[DFT-PBE] YB6 (yttrium hexaboride) (Pm-3m), (111) slab, 7.1 Å thick film: mean NN distance = 1.797 angstrom, film thickness (nucleus to nucleus) = 5.477 angstrom, shortest interatomic distance = 1.615 angstrom
[DFT-PBEsol] HfTi3N2 (Amm2), (010) surface, 13.9 Å film: mean NN distance = 2.070 angstrom, film thickness (nucleus to nucleus) = 12.93 angstrom, shortest interatomic distance = 1.994 angstrom
[DFT-PBEsol] rocksalt scandium monoselenide, (001) slab, 8.1 Å thick film: mean NN distance = 2.609 angstrom, film thickness (nucleus to nucleus) = 5.794 angstrom, shortest interatomic distance = 2.502 angstrom
[DFT-PBEsol] GaAlNP (P3m1), (11-20) surface, 8.7 Å film: mean NN distance = 2.033 angstrom, film thickness (nucleus to nucleus) = 8.242 angstrom, shortest interatomic distance = 1.802 angstrom
[DFT-PBEsol] D022-TiGa3 (I4/mmm), (100) surface, 5.6 Å film: mean NN distance = 2.675 angstrom, film thickness (nucleus to nucleus) = 3.895 angstrom, shortest interatomic distance = 2.633 angstrom
[DFT-PBEsol] Hf-Au compound Hf2Au (I4/mmm), (001) slab, 11.6 Å thick film: mean NN distance = 2.916 angstrom, film thickness (nucleus to nucleus) = 9.355 angstrom, shortest interatomic distance = 2.916 angstrom
[PBE+D3(BJ)] Bi2Sb2Se3TeS2 (Pm), 2D slab, 1 layer thick: mean NN distance = 2.813 angstrom, distance between the outermost atomic planes = 7.246 angstrom, lattice parameter a = 4.053 angstrom, b-axis lattice constant = 7.013 angstrom
[DFT-PBEsol] CsCl-type IrAl, (110) slab, 4.2 Å thick film: mean NN distance = 2.583 angstrom, film thickness (nucleus to nucleus) = 2.232 angstrom, shortest interatomic distance = 2.583 angstrom
[DFT-PBE] fcc cobalt, (001) slab, 3.5 Å thick film: mean NN distance = 2.371 angstrom, film thickness (nucleus to nucleus) = 1.593 angstrom, shortest interatomic distance = 2.371 angstrom
[DFT-PBEsol] TaVO5 (P21/m), (010) surface, 5.6 Å film: mean NN distance = 1.776 angstrom, film thickness (nucleus to nucleus) = 5.500 angstrom, shortest interatomic distance = 1.586 angstrom
[DFT-PBE] TiNbO4 (I-4m2), (100) surface, 7.9 Å film: mean NN distance = 1.892 angstrom, film thickness (nucleus to nucleus) = 6.250 angstrom, shortest interatomic distance = 1.806 angstrom
[DFT-PBEsol] Ga5PAs4 (R3m), (11-20) slab, 4.0 Å thick film: mean NN distance = 2.369 angstrom, film thickness (nucleus to nucleus) = 2.561 angstrom, shortest interatomic distance = 2.288 angstrom
[DFT-PBEsol] MgZnO2, (110) film, about 8 Å thick ({100} on the underlying cubic axes), with Hg for the outermost Zn: mean NN distance = 2.088 angstrom, distance between the outermost atomic planes = 7.903 angstrom, distance from a substituent to the closest unsubstituted atom of the slab = 2.173 angstrom
[DFT-PBEsol] HgZn2Se3 (mercury zinc selenide) (Imm2), (100) slab, 4.1 Å thick film: mean NN distance = 2.406 angstrom, film thickness (nucleus to nucleus) = 2.458 angstrom, shortest interatomic distance = 2.365 angstrom
[DFT-PBEsol] delta′-Ti2N (I41/amd), (110) surface, 5.8 Å film: mean NN distance = 1.968 angstrom, film thickness (nucleus to nucleus) = 4.285 angstrom, shortest interatomic distance = 1.905 angstrom
[DFT-PBE] Be3CdS2Te2 (R3m), (11-20) slab, 7.8 Å thick film: mean NN distance = 2.240 angstrom, film thickness (nucleus to nucleus) = 6.668 angstrom, shortest interatomic distance = 2.018 angstrom
[DFT-PBEsol] TiTaGe2 (Amm2), (010) surface, 7.5 Å film: mean NN distance = 2.622 angstrom, film thickness (nucleus to nucleus) = 5.864 angstrom, shortest interatomic distance = 2.592 angstrom
[DFT-PBEsol] η-AuSn4 (Ccce), (001) surface, 6.5 Å film: mean NN distance = 2.693 angstrom, film thickness (nucleus to nucleus) = 4.792 angstrom, shortest interatomic distance = 2.675 angstrom
[DFT-PBE] Ti-W-Al compound TiWAl4 (Amm2), (010) slab, 9.6 Å thick film: mean NN distance = 2.692 angstrom, film thickness (nucleus to nucleus) = 8.066 angstrom, shortest interatomic distance = 2.562 angstrom
[DFT-PBEsol] Fe-Co-Ni compound Fe2CoNi (Pmmm), (110) slab, 8.1 Å thick film: mean NN distance = 2.435 angstrom, film thickness (nucleus to nucleus) = 6.053 angstrom, shortest interatomic distance = 2.426 angstrom
[DFT-PBEsol] Nb2CN (P4/mmm), (110) slab, 8.8 Å thick film: mean NN distance = 2.148 angstrom, film thickness (nucleus to nucleus) = 6.867 angstrom, shortest interatomic distance = 2.078 angstrom
[DFT-PBE] Mg2Cd3SeTe4 (Cm), (010) slab, 4.6 Å thick film: mean NN distance = 2.686 angstrom, film thickness (nucleus to nucleus) = 3.063 angstrom, shortest interatomic distance = 2.515 angstrom
[DFT-PBE] AlBNP (P3m1), (11-20) surface, 7.9 Å film: mean NN distance = 1.714 angstrom, film thickness (nucleus to nucleus) = 6.847 angstrom, shortest interatomic distance = 1.415 angstrom
[rev-vdW-DF2] BN (boron nitride) (Fmm2), 2D slab, 4 monolayers: mean NN distance = 1.450 angstrom, distance between the outermost atomic planes = 9.973 angstrom, average interlayer spacing = 3.324 angstrom
[DFT-PBEsol] galena (PbS) (Fm-3m), (001) surface, 17.7 Å film: mean NN distance = 2.786 angstrom, film thickness (nucleus to nucleus) = 14.62 angstrom, shortest interatomic distance = 2.751 angstrom
[r2SCAN+D3(BJ)] MgCd2Cl6 (magnesium cadmium chloride) (P-31m), 2D slab, 1 layer thick: mean NN distance = 2.541 angstrom, distance between the outermost atomic planes = 2.850 angstrom, lattice parameter a = 6.510 angstrom
[DFT-PBEsol] Ti-Al compound TiAl2, (010) surface slab, roughly 12 Å in thickness, outermost Al sites occupied by Si: mean NN distance = 2.715 angstrom, distance between the outermost atomic planes = 10.01 angstrom, distance from a substituent to the closest unsubstituted atom of the slab = 2.785 angstrom
[DFT-PBEsol] NiAl, (110) film, about 8 Å thick, with Fe for the outermost Al: mean NN distance = 2.419 angstrom, distance between the outermost atomic planes = 6.094 angstrom, distance from a substituent to the closest unsubstituted atom of the slab = 2.451 angstrom
[DFT-PBE] Pd2BC2 (I4/mmm), (110) slab, 6.1 Å thick film: mean NN distance = 1.704 angstrom, film thickness (nucleus to nucleus) = 4.418 angstrom, shortest interatomic distance = 1.462 angstrom
[DFT-PBEsol] MnS2 (manganese disulfide) (Fd-3m), (001) slab, 7.0 Å thick film: mean NN distance = 2.233 angstrom, film thickness (nucleus to nucleus) = 4.624 angstrom, shortest interatomic distance = 2.185 angstrom
[DFT-PBE] AlB3N4 (P3m1), (11-20) surface, 5.4 Å film: mean NN distance = 1.474 angstrom, film thickness (nucleus to nucleus) = 4.909 angstrom, shortest interatomic distance = 1.405 angstrom
[DFT-PBEsol] Bi4Sb2S9, sheet: mean NN distance = 2.710 angstrom, distance between the outermost atomic planes = 6.610 angstrom, lattice parameter a = 3.941 angstrom, b-axis lattice constant = 20.53 angstrom, average distance from S to its 3 nearest neighbors = 2.769 angstrom